First-principles data

monoclinic Pb₃Zn₂S₂Te₃ (Cm, monoclinic) by PET-OMat-S (machine-learned potential) => isotropic shear modulus μ (Hill approximation) 8.29 GPa, isotropic Young's modulus in the Voigt–Reuss–Hill (VRH) scheme 21.57 GPa, νH 0.301, longitudinal wave velocity of the polycrystalline aggregate 2.181 km s⁻¹, isotropic aggregate VS 1.163 km s⁻¹, Debye temperature derived from elastic moduli 121.2 K